Calculated properties

With WC, we obtain for the (311) surface of Ir2Si in Fm-3m (11.8 Å film) a D(E) averaged from about 0.2 eV below to about 0.2 eV above E<sub>F</sub> of 0.866 states/eV per atom.
With HSE12s, we obtain for a (001)-oriented slab of Y<sub>3</sub>Cu<sub>2</sub>Zn<sub>4</sub> (about 8 Å thick (on the ordered crystal's own axes), with La for the outermost Y) a D(E) averaged from about 0.2 eV below to about 0.2 eV above E<sub>F</sub> of 0.853 states/eV per atom.
Calculations on the (010) surface of Pt3Cu2In in Cmmm (6.0 Å film) with r2SCAN+SOC yield a D(E) averaged from about 0.2 eV below to about 0.2 eV above E<sub>F</sub> of 0.475 states/eV per atom.
Calculations on the (100) surface of AgIn5Sb in I4mm (8.2 Å film) with HSE12s (remark: doubtful: the cells may differ in a second way, such as a distortion that only some of them made, so their differences needn't come from the stated change) yield a D(E) averaged from about 0.2 eV below to about 0.2 eV above E<sub>F</sub> of 0.428 states/eV per atom.
With DFT-r2SCAN, we obtain for a (100)-oriented slab of Mg<sub>6</sub>AuGa (about 7 Å thick ({110} on the underlying tetragonal axes), with Cd for the outermost Mg) a D(E) averaged from about 0.2 eV below to about 0.2 eV above E<sub>F</sub> of 0.328 states/eV per atom.
Calculations on the (11-20) surface of CoPdNi5 in R3m (3.8 Å film) with DFT-PBEsol yield a D(E) averaged from about 0.2 eV below to about 0.2 eV above E<sub>F</sub> of 1.646 states/eV per atom, a spin polarisation in the vicinity of the Fermi level of -77.35 % and a largest local spin magnetic moment μ<sub>spin</sub> of 1.964 μB.
With HISS, we obtain for the (100) face of orthorhombic ScGe<sub>2</sub> in #63 (5.8 Å film) a D(E) averaged from about 0.2 eV below to about 0.2 eV above E<sub>F</sub> of 0.497 states/eV per atom.
Calculations on hexagonal CrNi<sub>5</sub> in #189 with DFT-HSE06 yield a D(E) averaged from about 0.2 eV below to about 0.2 eV above E<sub>F</sub> of 0.392 states/eV per atom, a spin polarisation in the vicinity of the Fermi level of -22.90 % and a largest local spin magnetic moment μ<sub>spin</sub> of 2.952 μB.